First-principles data

Q: What does rev-vdW-DF2 give for atomic H adsorbed on Ir(111) precovered with 3.9 I per nm² (1.03 nm² cell)?
A: The d(H_ads–Ir_surf), shortest is 1.60 Å.